First-principles data

r2SCAN+rVV10 gives non-crystalline 68.4SiO$_{2}$–19.7Al$_{2}$O$_{3}$–11.8Y$_{2}$O$_{3}$ (mol%) (remark: a learned potential made the glass) a Cahill–Pohl κ$_{min}$ at 300 K of 1.1 W m-1 K-1, a Cahill minimum lattice thermal conductivity κ$_{min}$ at high temperature of 1.3 W m-1 K-1, a longitudinal speed of sound of 6.23 km/s and a transverse elastic wave velocity of 3.46 km/s.
r2SCAN+rVV10 gives non-crystalline 61Al$_{2}$O$_{3}$-39B$_{2}$O$_{3}$ (mol%) (remark: a learned potential made the glass) a Cahill–Pohl κ$_{min}$ at 300 K of 1.3 W m-1 K-1, a Cahill minimum lattice thermal conductivity κ$_{min}$ at high temperature of 1.6 W m-1 K-1, a longitudinal speed of sound of 6.90 km/s and a transverse elastic wave velocity of 3.86 km/s.
r2SCAN+rVV10 gives amorphous In88Si6Zn6 oxide (remark: a learned potential made the glass) a Cahill–Pohl κ$_{min}$ at 300 K of 0.91 W m-1 K-1, a Cahill minimum lattice thermal conductivity κ$_{min}$ at high temperature of 1.0 W m-1 K-1, a longitudinal speed of sound of 5.14 km/s and a transverse elastic wave velocity of 2.55 km/s.
r2SCAN+rVV10 gives non-crystalline 35.1Ta$_{2}$O$_{5}$–64.9GeO$_{2}$ (mol%) (remark: a learned potential made the glass) a Cahill–Pohl κ$_{min}$ at 300 K of 0.74 W m-1 K-1, a Cahill minimum lattice thermal conductivity κ$_{min}$ at high temperature of 0.79 W m-1 K-1, a longitudinal speed of sound of 3.93 km/s and a transverse elastic wave velocity of 2.26 km/s.
r2SCAN+rVV10 predicts that amorphous La58Zr42 oxide (remark: a learned potential made the glass) has a Cahill–Pohl κ$_{min}$ at 300 K of 0.82 W m-1 K-1, a Cahill minimum lattice thermal conductivity κ$_{min}$ at high temperature of 0.91 W m-1 K-1, a longitudinal speed of sound of 5.02 km/s and a transverse elastic wave velocity of 2.49 km/s.
r2SCAN+rVV10 gives amorphous C65B28H7 at 3.063 g/cm³ (remark: a learned potential made the glass; the glass is under strong stress) a Cahill–Pohl κ$_{min}$ at 300 K of 1.9 W m-1 K-1, a Cahill minimum lattice thermal conductivity κ$_{min}$ at high temperature of 5.8 W m-1 K-1, a longitudinal speed of sound of 15.3 km/s and a transverse elastic wave velocity of 9.24 km/s.
r2SCAN+rVV10 predicts that non-crystalline 9.2Na$_{2}$O–10.9K$_{2}$O–12.3BaO–8.1Al$_{2}$O$_{3}$–2.4SiO$_{2}$–57.2P$_{2}$O$_{5}$ (mol%) (remark: a learned potential made the glass) has a Cahill–Pohl κ$_{min}$ at 300 K of 0.82 W m-1 K-1, a Cahill minimum lattice thermal conductivity κ$_{min}$ at high temperature of 0.90 W m-1 K-1, a longitudinal speed of sound of 4.43 km/s and a transverse elastic wave velocity of 2.53 km/s.
r2SCAN+rVV10 predicts that non-crystalline 36.1Al$_{2}$O$_{3}$–63.9BaO (mol%) (remark: a learned potential made the glass) has a Cahill–Pohl κ$_{min}$ at 300 K of 0.73 W m-1 K-1, a Cahill minimum lattice thermal conductivity κ$_{min}$ at high temperature of 0.79 W m-1 K-1, a longitudinal speed of sound of 4.54 km/s and a transverse elastic wave velocity of 2.35 km/s.
r2SCAN+rVV10 gives non-crystalline 92ZrO$_{2}$-8HfO$_{2}$ (mol%) (remark: a learned potential made the glass) a Cahill–Pohl κ$_{min}$ at 300 K of 1.1 W m-1 K-1, a Cahill minimum lattice thermal conductivity κ$_{min}$ at high temperature of 1.3 W m-1 K-1, a longitudinal speed of sound of 5.95 km/s and a transverse elastic wave velocity of 3.13 km/s.
r2SCAN+rVV10 predicts that non-crystalline 43.9In$_{2}$O$_{3}$–40.3SiO$_{2}$–15.8SnO$_{2}$ (mol%) (remark: a learned potential made the glass) has a Cahill–Pohl κ$_{min}$ at 300 K of 0.91 W m-1 K-1, a Cahill minimum lattice thermal conductivity κ$_{min}$ at high temperature of 1.0 W m-1 K-1, a longitudinal speed of sound of 4.99 km/s and a transverse elastic wave velocity of 2.55 km/s.
r2SCAN+rVV10 gives non-crystalline 44.2Y$_{2}$O$_{3}$–22.5Lu$_{2}$O$_{3}$–33.3HfO$_{2}$ (mol%) (remark: a learned potential made the glass) a Cahill–Pohl κ$_{min}$ at 300 K of 0.85 W m-1 K-1, a Cahill minimum lattice thermal conductivity κ$_{min}$ at high temperature of 0.94 W m-1 K-1, a longitudinal speed of sound of 4.78 km/s and a transverse elastic wave velocity of 2.52 km/s.
r2SCAN+rVV10 gives non-crystalline 77.3ZnO-22.7In$_{2}$O$_{3}$ (mol%) (remark: a learned potential made the glass) a Cahill–Pohl κ$_{min}$ at 300 K of 0.90 W m-1 K-1, a Cahill minimum lattice thermal conductivity κ$_{min}$ at high temperature of 1.0 W m-1 K-1, a longitudinal speed of sound of 5.06 km/s and a transverse elastic wave velocity of 2.44 km/s.
r2SCAN+rVV10 predicts that non-crystalline SiO$_{1.455}$N$_{0.364}$ (remark: a learned potential made the glass) has a Cahill–Pohl κ$_{min}$ at 300 K of 1.2 W m-1 K-1, a Cahill minimum lattice thermal conductivity κ$_{min}$ at high temperature of 1.5 W m-1 K-1, a longitudinal speed of sound of 6.95 km/s and a transverse elastic wave velocity of 4.12 km/s.
r2SCAN+rVV10 gives amorphous Ge35S35Te30 (remark: a learned potential made the glass; its conductivities tend to be high) a Cahill–Pohl κ$_{min}$ at 300 K of 0.30 W m-1 K-1, a Cahill minimum lattice thermal conductivity κ$_{min}$ at high temperature of 0.31 W m-1 K-1, a longitudinal speed of sound of 2.51 km/s and a transverse elastic wave velocity of 1.40 km/s.
r2SCAN+rVV10 predicts that non-crystalline 69SiO$_{2}$–31CaO (mol%) (remark: a learned potential made the glass) has a Cahill–Pohl κ$_{min}$ at 300 K of 1.0 W m-1 K-1, a Cahill minimum lattice thermal conductivity κ$_{min}$ at high temperature of 1.1 W m-1 K-1, a longitudinal speed of sound of 5.68 km/s and a transverse elastic wave velocity of 3.26 km/s.
r2SCAN+rVV10 predicts that amorphous In66Sn34 oxide (remark: a learned potential made the glass) has a Cahill–Pohl κ$_{min}$ at 300 K of 0.88 W m-1 K-1, a Cahill minimum lattice thermal conductivity κ$_{min}$ at high temperature of 0.98 W m-1 K-1, a longitudinal speed of sound of 4.92 km/s and a transverse elastic wave velocity of 2.44 km/s.